DFT results

compound, space group, functional, VB1–VB2 splitting [eV]
AsHgP, "R3m, #160", r2SCAN+rVV10, 1.02
LiS4ScZr, "Imma, #74", DFT (r2SCAN), 0.00
Cs2NaGaF6, R-3m, DFT (r2SCAN), 0.01
F8RbRe, "P4/nmm, #129", DFT (r2SCAN), 0.00
TeSe3O, P1, r2SCAN+rVV10, 0.61
Al2AuCuTe4, "Pmn2_1, #31", r2SCAN+rVV10, 0.25
Nb3Ni5Sb5, "C2, #5", DFT (r2SCAN), 0.25
C12H16N2O4S2, "P2_1, #4", r2SCAN+rVV10, 0.00
BiCaO6SrY, "P-4n2, #118", DFT (r2SCAN), 0.00
TiNb2O7 (titanium niobium oxide), "Cm, #8", DFT (r2SCAN), 0.07
GeK2O12Te3, "R-3m, #166", DFT (r2SCAN), 0.07
VSbO4 (vanadium antimonate), "Pnna, #52", DFT (r2SCAN), 0.02